Computed values

Calculations on Cu on the Al site at the coincidence interface between Al3Sc(111) and N-terminated TiN(111) (substitution at the most compressed Al site, coverage one solute per 0.87 nm², 1 and 4 surface cells matched, relative rotation 0°, TiN strained -3.4% and -3.4%) with DFT (r2SCAN) (remark: not checked against measurements; an idealized interface, with no sites tried inside the TiN) yield a solute segregation energy, referenced to a substitutional site in bulk Al3Sc (negative values favour segregation) of 0.84 eV.

Calculations on Al-site Mn at the [001] symmetric tilt Σ5 (210) boundary in the L1₂ intermetallic Al3Sc (most open Al substitutional site, solute coverage 1/1.12 nm⁻²) with DFT (r2SCAN) (remark: not checked against measurements) yield a solute segregation energy, referenced to a substitutional site in bulk Al3Sc (negative values favour segregation) of -0.58 eV.

Calculations on P substituting for Al at the coincidence interface of Al3Sc(111) with Ti(0001) (substituting for Al 3.6 Å from the interface plane, one solute atom per 0.87 nm², matched at 1:4 surface cells, rotated by 0°, Ti strained by -1.6% and -1.6%) with DFT (r2SCAN) (remark: not checked against measurements; an idealized interface, with no sites tried inside the Ti; a lower structure may exist; a lower, rearranged form isn't counted) yield a solute segregation energy, referenced to a substitutional site in bulk Al3Sc (negative values favour segregation) of -0.24 eV.

With DFT (PBEsol), we obtain for the Al3Sc(111)/O-terminated α-quartz SiO2(0001) coincidence interface with Cu substituted on Al sites (area per solute 0.87 nm², supercell with 3:4 surface cells, rotation angle 30°, in-plane strains in SiO2 of 1.7% and 1.7%) (remark: not checked against measurements; an idealized interface, with no sites tried inside the SiO2; the partner has distorted; a lower structure may exist; the solute relaxes over 1 Å off that site) a minimum segregation energy over all sites, relative to a substitutional site in bulk Al3Sc (negative if bound) of -0.63 eV.